Task: estimate the r2SCAN on r2SCAN+rVV10 geometries result for an antipolar o-Hf0.5Zr0.5O2 (211) film (Pbca, freestanding, 5 cation layers thick) (indexed on a 10.0 × 5.2 × 5.1 Å cell, Hf and Zr in alternate planes, with 8 H2O taken up on each face per 90 Å² cell) (remark: not checked against measurements).
Answer: energy with respect to the bulk monoclinic (P21/c) phase and isolated H2O at 0 K -36.9 meV per cation and parent bulk phase energy with the monoclinic (P21/c) bulk set to zero 40.9 meV per cation

Task: estimate the LDA on r2SCAN+rVV10 geometries result for a vacuum-separated ZrO2 (100) slab containing 6 cation planes and constructed from the nonpolar orthorhombic structure (space group Pbcn) (indexed on a 5.0 × 5.6 × 5.2 Å cell, with 1 H2O taken up on each face per 29 Å² cell) (remark: not checked against measurements; the Pbcn crystal isn't quite a minimum).
Answer: energy with respect to the bulk monoclinic (P21/c) phase and isolated H2O at 0 K 427.5 meV per cation